DFT results

Calculations on the reaction O-SiCl3* + H2O + pyridine → O-SiCl2(OH)* + pyridine·HCl (co-reactant's ligand exchange; following O-H* + SiCl4 → O-SiCl3* + HCl; the grafted Si is bonded to one O of the surface) on low-cristobalite SiO<sub>2</sub>(101) carrying 4.9 single (Q³) SiOH groups per 100 Å² (simulation cell of area 1.63 nm²) with r2SCAN+rVV10 (remark: the saddle covers only a later part of the step) yield a saddle-point distance R(Si···O) of the bond formed in the reaction of 1.64 Å, a TS bond length of the scissile O-H bond of 4.43 Å and a TS bond length of the scissile Si-Cl bond of 2.75 Å.